Computed values

## hexagonal delafossite ScCuO<sub>2</sub>
evGW0@r2SCAN results
theoretical width of the largest electronic gap close to E<sub>F</sub>: 3.772 eV
theoretical highest occupied to lowest unoccupied eigenvalue gap: 3.772 eV
measured: ScCuO2 (phase not stated): optical gap 3.3 eV

## NbRuCo intermetallic (space group P6<sub>3</sub>/mmc), (10-10) surface, 14.5 Å film
PBEsol results
density of states within about 0.2 eV of the Fermi energy: 0.674 states/eV per atom
spin polarization near E<sub>F</sub>: -10.69 %
highest spin moment of any atom: 0.769 μB

## RbClF (space group I4/mmm)
HSE06 results
theoretical VBM–CBM gap: 4.87 eV

## In<sub>3</sub>Ga<sub>3</sub>PSb<sub>5</sub> (space group Pmm2), neutral indium monovacancy (next to 4 Sb), 24-atom cell
r²SCAN results
density of states within about 0.4 eV of the Fermi energy: 0.330 states/eV per atom